First-principles data

According to r2SCAN on HSE06 geometries, a C-on-Si antisite adjacent to an Al substitutional on Si (C_Si–Al_Si) in 3C-SiC (3C polytype, charge 0, spin 1/2, about Cs symmetry, nucleus: C with 1 C at 1.69 Å and 3 Si at 1.92 to 1.93 Å, 2.6 Å from the atom with the most spin) has an atomic spin population (Voronoi partitioning) of 0.054 electrons.

At the HSE level, a Si vacancy adjacent to a substitutional Bi dopant (V_Si–Bi_Si) in c-Si (charge 0, spin 1/2, about Cs symmetry, nucleus: Si with 3 Si at 2.34 to 2.35 Å, 3.85 Å from the atom with the most spin) (remark: the ground state is unsure; may be spin-contaminated) shows an atomic spin population (Voronoi partitioning) of -0.416 electrons, a site-projected net spin of s character (PAW sphere) of -0.029 electrons, an integrated p spin density inside the atomic PAW sphere of -0.143 electrons and an atomic d spin population ρd (PAW sphere) of 0.003 electrons.

According to r2SCAN on HSE06 geometries, Sc on Hf's site next to Ti on Hf's site in HfZrO4 (space group Pc) (polar orthorhombic phase, Hf and Zr in alternate (001) planes, charge 0, spin 1/2, about C1 symmetry, nucleus: Zr with 7 O at 2.03 to 2.26 Å, 3.16 Å from the atom with the most spin) (remark: a lower, rearranged state exists) has an atomic spin population (Voronoi partitioning) of -0.004 electrons.

At the r2SCAN on HSE06 geometries level, an Ir substitutional on Zr (Ir_Zr) in monoclinic ZrO2 (space group P2_1/c) (charge +3, spin 2, about C1 symmetry, nucleus: Zr with 7 O at 2.04 to 2.26 Å, 3.23 Å from the atom with the most spin) shows an atomic spin population (Voronoi partitioning) of 0.001 electrons.

According to DD-PBE0 on HSE06 geometries, a Sn substitutional on Ga adjacent to a Be substitutional on Ga (Sn_Ga–Be_Ga) in beta-Ga2O3 (space group C2/m) (charge +1, spin 1/2, on the Ga site with 4 O at a mean 1.84 Å and the Ga site with 6 O at a mean 2.00 Å, about Cs symmetry, nucleus: Sn with 6 O at 2.02 to 2.09 Å, part of the defect, 3.58 Å from the atom with the most spin) has an atomic spin population (Voronoi partitioning) of 0.000 electrons.

At the PBEsol on HSE06 geometries level, a Zn substitutional on Sn adjacent to a N substitutional on O (Zn_Sn–N_O) in cassiterite (SnO2) (charge -2, spin 1/2, about C2v symmetry, nucleus: Sn with 5 O at 2.07 to 2.10 Å and 1 N at 2.08 Å, 2.08 Å from the atom with the most spin, mean of 2 alike) shows an atomic spin population (Voronoi partitioning) of -0.004 electrons.

According to PBEsol on HSE06 geometries, a substitutional Co dopant (Co_Ge) in α-Ge (at the measured lattice, charge -2, spin 3/2, about Td symmetry, nucleus: Co with 4 Ge at 2.35 to 2.36 Å, part of the defect and with the most spin) has an atomic spin population (Voronoi partitioning) of 1.724 electrons.

At the r2SCAN on HSE06 geometries level, a Co substitutional on Ga (Co_Ga) in zinc-blende GaAs (space group F-43m) (charge -1, spin 3/2, about Td symmetry, nucleus: Co with 4 As at 2.42 Å, part of the defect and with the most spin) shows an atomic spin population (Voronoi partitioning) of 2.376 electrons.